GeSiAs2O (Cc) | PBEsol | average electron effective mass: 0.34 m_e
monoclinic GeHfO4 (P21/c) | r2SCAN | average electron effective mass: 0.45 m_e